Simulation summary

At the r2SCAN level, an O vacancy with added F near the interface of amorphous La2O3 on amorphous SiO2 (3.1 Å into the amorphous La2O3 from interface 1) (remark: one site in one model; not checked against measurements) shows a binding energy (positive if bound) relative to a free F atom (charge +1 before and after) of 7.21 eV and a binding energy (positive if bound) relative to a free F atom (charge 0 before and after) of 7.20 eV.
According to PBEsol on rescaled r²SCAN geometries, an interstitial chlorine atom (Cl_i) in hexagonal vanadium aluminium carbide (V2AlC) (No. 194) (Cl incorporated from HCl with loss of H2, at its preferred site coordinated to 3 Al and 2 V) (remark: not checked against measurements) has a solution energy (without zero-point energy) of 3.92 eV and a solution energy (with zero-point energy from r2SCAN) of 3.93 eV.
According to r2SCAN, Cl_i in a-In-Ga-Zn-O (In:Ga:Zn = 3:2:1) (charge -1, as a chloride ion, with Cl bonded to In at 2.48 Å, In at 2.60 Å, In at 2.77 Å) (remark: a learned potential made the glass) has a highest harmonic wavenumber of the defect's atoms, with the host held of 332 cm-1 and a Bader charge of that Cl of -0.69 e.
According to RPBE on r²SCAN geometries, manganese hopping between interstitial positions in orthorhombic titanium monosilicide (TiSi) (No. 62) (cell edges ordered b < c < a) (remark: not checked against measurements) has a migration barrier (along [010]) of 1.30 eV, a migration barrier (in all three dimensions) of 1.92 eV and a solution energy at the highest saddle (against bulk Mn) of 3.99 eV.
According to RPBE//rev-vdW-DF2, adsorbed AlCl4 → adsorbed AlCl3 + adsorbed Cl on η2-CuAl(001) with Al/Cu termination, lattice axes labelled so that b < c < a has an activation barrier from the adsorbed reactant of 0.01 eV.
At the r2SCAN level, interstitial H near the interface of amorphous Al2O3 on amorphous SiO2 (0.7 Å into the amorphous SiO2 from interface 1, bonded to 1 O at charge +1, bonded to 2 Al at charge -1) (remark: one site in one model; a metastable level in HSE06; the same calculation in HSE06 missed its lab check) shows a transition level above valence band of amorphous Al2O3 (+1/0) of 4.26 eV.
According to harmonic transition-state theory on rev-vdW-DF2, the reaction Ru(cod)(CO)3* → Ru(cod)(CO)2* + CO* on Ru(0001) precovered with 10.1 H per nm² (1.59 nm² cell, cod: 1,5-cyclooctadiene) (remark: this method missed its lab check on clean surfaces' barriers; a bond is so stretched that an adsorbate may be little more than its pieces; a ligand is bound by another atom than usual; the search may have missed a lower arrangement of the layer; may be too fast, as any rise to the separated fragments isn't counted) has a log10 of the forward rate constant in s⁻¹ (200 °C) of 12.3, a log10 of the forward rate constant in s⁻¹ (300 °C) of 12.4 and a log10 of the forward rate constant in s⁻¹ (400 °C) of 12.5.
According to G0W0@ωB97X-D3(BJ)//ωB97X-D3(BJ), gaseous BF2(OH) (name: difluoro(hydroxy)borane) has a binding energy of occupied level 1 (counted from the highest, with levels of like energy grouped) of 14.0 eV, a binding energy of occupied level 2 (counted from the highest, with levels of like energy grouped) of 14.8 eV, a binding energy of occupied level 3 (counted from the highest, with levels of like energy grouped) of 15.9 eV, a binding energy of occupied level 4 (counted from the highest, with levels of like energy grouped) of 16.2 eV, a binding energy of occupied level 5 (counted from the highest, with levels of like energy grouped) of 16.9 eV and a binding energy of occupied level 6 (counted from the highest, with levels of like energy grouped) of 17.9 eV.
At the CCSD(T)//ωB97X-D3(BJ) level, the oxidative addition reaction IrCl3 + H2O → IrH(OH)Cl3 in the gas phase (remark: the same calculation in ωB97M-V missed its lab check on activation energies; strong spin-orbit coupling is left out; its basis overbinds saddles with such heavy atoms, so the barrier is probably too low) shows an activation enthalpy at 298 K (from separated reactants, triplet path) of 56.4 kJ/mol.
According to HSE06, the gallium-sulfur pair (Ga_Si–S_Si) in elemental silicon (Si) (most favourable atomic arrangement for each defect charge) has a lowest principal value of the elastic dipole (positive if it expands the crystal) (charge 0) of -1.0 eV, a middle principal value of the elastic dipole (positive if it expands the crystal) (charge 0) of 2.3 eV and a highest principal value of the elastic dipole (positive if it expands the crystal) (charge 0) of 2.3 eV.
According to HSE06, the carbon-carbon pair (C_O–C_O) in α-aluminum(III) oxide (charge +1, spin 1/2, about C1 symmetry, nucleus: Al with 3 O at 1.74 to 1.80 Å and 2 C at 2.02 to 2.06 Å, 2.02 Å from the atom with the most spin) (remark: the isotropic part lacks core polarization) has a principal ²⁷Al hyperfine value (smallest in size) of 13.5 MHz, a principal ²⁷Al hyperfine value (middle in size) of 13.7 MHz and a principal ²⁷Al hyperfine value (largest in size) of 21.7 MHz.
According to r²SCAN on r²SCAN+rVV10 geometries, 2H-MoSe2 (space group P63/mmc) with Cl replacing 1% of the Se atoms (3.2×10²⁰ cm⁻³) (bulk, supercell with neutral dopants, fixed undoped r2SCAN+rVV10 lattice, Wyckoff site symmetry 3m, spin-orbit coupling omitted) (remark: not checked against measurements; another form is close in energy, and other methods may prefer it) has a magnetic moment per dopant of 0.36 μB, a magnetic moment on Cl of 0.01 μB and a magnetic moment on Cl's neighbors of 0.28 μB.
At the r2SCAN level, cubic gallium(III) antimonide (GaSb) (No. 216) (shear plane (001), shear direction [110], remaining stresses zero) shows a true shear stress (at 1.4% shear strain) of 0.61 GPa, a true shear stress (at 3.5% shear strain) of 1.51 GPa, a true shear stress (at 7% shear strain) of 2.98 GPa, a true shear stress (at 10.5% shear strain) of 4.28 GPa, a true shear stress (at 14% shear strain) of 5.37 GPa and a true shear stress (at 17.5% shear strain) of 6.34 GPa.
According to r2SCAN, an O atom (bonded to 3 Ga; 2.78 Å from the defect) at an O vacancy (charge +2; the missing O was bonded to 3 Ga; nearest metals Ga at 1.4 Å, Ga at 2.2 Å, Ga at 2.4 Å, Ga at 3.4 Å and Ga at 3.5 Å) in non-crystalline In-Ga oxide of metal composition In:Ga = 1:5 (remark: such values missed their lab check; a learned potential made the glass; the structure isn't a minimum in HSE06; includes a lasting rearrangement of the glass) has a quadrupole coupling C_Q of ¹⁷O of 5.68 MHz and a field-gradient asymmetry η of 0.10.
According to PBEsol ΔSCF on r²SCAN+rVV10 geometries, a C atom (bonded to 2 H, C and Ru, and to W of the surface) of intact adsorbed RuCpEt(CO)2 on clean (110) surface of tungsten (adsorption density 0.88 nm⁻²) (remark: its lab check passed, but had no case like this) has a core-level C 1s binding energy (from the Fermi level, calibrated to one measured line) of 284.18 eV.
According to transition-state theory on r²SCAN+rVV10, the reaction Si-O + H2O → Si-OH + H-O of one molecule with one Si-O bond in TiSi2O6 (amorphous) (for cleavage of one 1.64 Å bond chosen for its low final-state energy, with attack on Si bound to 4 O and the leaving O bridging 1 Si and 1 Ti at 140°) (remark: not checked against measurements; a learned potential made the glass; other bonds change too; may be several orders of magnitude too high; the search is unsure in glasses with a metal; includes the molecule's move from another atom, where it may react more easily; no tunnelling or back reaction) has a log10 of the rate constant in s⁻¹ (once the molecule is beside the bond, 25 °C) of -5.9.
According to r²SCAN+rVV10, a single Os adatom on Ta(110) has a distance to the nearest Ta atom (at the easiest hop's saddle) of 2.38 Å, a height above the clean surface's outermost atom (at the easiest hop's saddle) of 1.76 Å, a Bader charge (at the easiest hop's saddle) of -1.13 e and a magnitude of its Hirshfeld spin moment (at the easiest hop's saddle) of 0.00 μB.
At the RPBE level, Nb self-diffusion along the Σ3 (112)[1-10] symmetric tilt grain boundary in bcc Nb (remark: the same calculation in r2SCAN missed its lab check) shows an activation energy including any defect formation (along [1-10]) of 2.93 eV and an activation energy including any defect formation (along [11-1]) of 2.70 eV.
According to rev-vdW-DF2, Ni(CH3N(CH2)CH2CH2N(CH3)CH3)Cl2(ad) → NiCl2(ad) + CH3N(CH2)CH2CH2N(CH3)CH3(ad) on NiAl(110) (Al/Ni termination) has a Ni-N distance in the transition state (breaking bond) of 3.82 Å, a net Bader charge on the adsorbate in the transition state of -1.44 e and a zero-point correction to the forward barrier of -0.01 eV.
According to PBEsol, the band of the symmetric N-H stretch of NH2 bonded to Mo and N (one mode per cell) at the reacting site after the step N2H4 → NHNH2* + H* (N2H4 dissociates at a bond to H) on Mo(110) covered by half a monolayer of O in 3-fold hollow sites with (2×1) periodicity (slab model with a cell area of 1.1 nm²) (remark: the product may have lower forms) has a mean length of the stretching bonds of 1.033 Å.
At the r²SCAN+rVV10 level, a short-circuited Mo(110)/Hf0.5Zr0.5O2(001)/Mo(110) capacitor with a polar Pca2_1 film (8 cation planes thick, ordered alloy, bcc Mo strained to fit the film, abrupt single-domain model, polarization counted from cubic fluorite, with Mo in place of all the outermost cations and 1 O added for each outermost cation at its top interface, polarized toward the top interface, planes counted from the interface that the polarization points away from) (remark: not checked against measurements) shows an out-of-plane polar cation-anion offset in cation plane 2 of 0.30 Å, an out-of-plane polar cation-anion offset in cation plane 3 of 0.31 Å, an out-of-plane polar cation-anion offset in cation plane 4 of 0.32 Å, an out-of-plane polar cation-anion offset in cation plane 5 of 0.32 Å, an out-of-plane polar cation-anion offset in cation plane 6 of 0.33 Å and an out-of-plane polar cation-anion offset in cation plane 7 of 0.35 Å.
According to HSE06 on r²SCAN geometries, an In atom (bonded to 6 O; 3.81 Å from the defect) at interstitial H (charge -1; as H on metal; nearest metals In at 1.8 Å, Ga at 2.3 Å, In at 2.9 Å, In at 2.9 Å and In at 3.7 Å) in amorphous oxide with a metal composition of In:Ga:Zn = 10:1:1 (remark: such values missed their lab check, which had only other elements; a learned potential made the glass; usually not the lowest form at this charge) has a quadrupole coupling C_Q of ¹¹⁵In of 115 MHz.
At the rev-vdW-DF2//r²SCAN+rVV10 level, the etch step (*O)SiF3 + HCl(g) → *OH + SiClF3(g) (HCl breaking the last Si-O back bond; once the site has reacted with 2 HF) on amorphous SiO2 surface with 1.4 free OH/nm² (four-coordinate Si site, Si-F = 1.56/1.57/1.58 Å and Si-O = 1.59 Å in the initial state, 1.59 Å bond dissociates, 1.45 nm² periodic cell) (remark: not checked against measurements; one patch of a glass that a learned potential made; one site of one small amorphous model; the surface is metastable, as it has a lower form) shows an adsorption energy before reaction (negative if bound) of -0.23 eV, a reaction energy (from the separated reactants to the separated products) of 0.49 eV, a reaction energy (from the separated reactants to the separated products, at the best site found) of 0.35 eV, a reaction energy (from the separated reactants to the adsorbed products, before desorption) of 0.12 eV and a desorption energy of the gaseous product of 0.37 eV.
At the PBEsol on HSE06 geometries level, the manganese-tin pair (Mn_Ga–Sn_Ga) in gallium mononitride (GaN) (charge 0, spin 5/2, about C1 symmetry, nucleus: Ga with 4 N at 1.91 to 1.96 Å, 3.19 Å from the atom with the most spin) (remark: the isotropic part lacks core polarization) shows an isotropic ⁶⁹Ga hyperfine coupling a of 12.0 MHz and an axial ⁶⁹Ga hyperfine coupling b (A∥ = a + 2b) of 0.66 MHz.
According to RPBE ΔSCF on r²SCAN+rVV10 geometries, a Si atom (bonded to 2 H and 2 N, and to 2 Ni of the surface) of intact adsorbed SiH2(NHtBu)2 on pristine NiSi(010) in the Pnma setting with b as the smallest lattice parameter (adsorption density 0.44 nm⁻²) (remark: its lab check passed, but had no case like this; the thin slab distorts; the surface is metastable, as it has a lower form) has a core-level Si 2p3/2 binding energy (from the Fermi level, calibrated to one measured line) of 101.18 eV and a core-level Si 2p3/2 binding-energy shift (relative to the substrate's own line) of 1.50 eV.
According to PBEsol ΔSCF on r²SCAN geometries, the aluminum-calcium pair (Al_Hf–Ca_Hf) in monoclinic hafnium(IV) oxide (No. 14) (charge -3, atom: Ca with 7 O at 2.21 to 2.48 Å, part of the defect) (remark: such values missed their lab check, which had only other elements) has a core-level Ca 2p binding-energy shift (relative to Ca on Hf's site at charge -2) of 0.10 eV.
According to rev-vdW-DF2 on r²SCAN+rVV10 geometries, single V atom on S-deficient freestanding monolayer 1T-TiS2, with a closest pair of S atoms removed from the top and bottom surfaces (remark: the same calculation in r2SCAN+rVV10 missed its lab check; the empty opening is metastable; a lower state that displaces an atom of the sheet isn't counted) has a binding energy (at its deepest site, against the free atom, positive if bound) of 4.83 eV and an energy relative to an adatom on the pristine sheet (at its deepest site) of 0.16 eV.
According to PBEsol on r²SCAN geometries, gold diffusion via vacancies in hexagonal niobium(III) nitride (NbN) (No. 187) (substitutional on the Nb site, paired with a Nb vacancy, chemical potentials limited by the elemental phases or spontaneous vacancy formation, competing compounds neglected) (remark: the same calculation in r2SCAN missed its lab check; diffusion in real samples may be far faster) has an activation energy of diffusion with equilibrium vacancies (Nb-rich) of 5.89 eV and an activation energy of diffusion with equilibrium vacancies (N-rich) of 3.22 eV.
At the rev-vdW-DF2 level, the reaction Rh(acac)* + O* → Rh* + CH3C(O)2CHC(CH3)O* on Rh(100) (acac: acetylacetonate) shows a Rh-O distance in the transition state (breaking bond) of 2.81 Å, a C-O distance in the transition state (forming bond) of 1.95 Å, a magnitude of the transition state's imaginary frequency (rigid slab) of 237 cm-1, a net Bader charge on the adsorbate in the transition state of -1.24 e and a zero-point correction to the forward barrier of 0.03 eV.
At the HSE06 level, the magnesium-phosphorus pair (Mg_Si–P_C) in 4H-carborundum (No. 186) (on the quasi-cubic site of C and the quasi-cubic site of Si, net spin 2 μB at charge +1 and 1 μB at charge 0) (remark: the spin is unsure) shows a mass-weighted displacement ΔQ between the charge states (+1/0) of 0.92 amu^½ Å and a largest displacement of an atom between the charge states (+1/0) of 0.07 Å.
According to r2SCAN, the scandium-nitrogen pair (Sc_Al–N_i) in aluminium nitride (AlN) (charge state -1) has a Bader charge of Al (mean over 2 atoms 2.9 Å from the defect's centre) of 2.40 e, a Bader charge of N (mean over 2 atoms 3.1 Å from the defect's centre) of -2.38 e, a Bader charge of N (one atom 3.5 Å from the defect's centre) of -2.39 e, a Bader charge of Al (one atom 3.6 Å from the defect's centre) of 2.40 e, a Bader charge of Al (one atom 3.8 Å from the defect's centre) of 2.40 e and a Bader charge of N (mean over 2 atoms 3.9 Å from the defect's centre) of -2.40 e.
At the CCSD(T)//ωB97X-D3(BJ) level, the gas-phase dissociative ionization e⁻ + Co(NMe2)2 → Co(NMe2)⁺ + NMe2 + 2 e⁻ (remark: not checked against measurements) shows a thermochemical threshold energy at 0 K of 9.96 eV.